DFT results

HISS predicts that a (100) film of Pb4CdTe5 (about 8 Å thick ({322} on the underlying cubic axes), with Se for the outermost Te) has a theoretical band gap of 0.97 eV.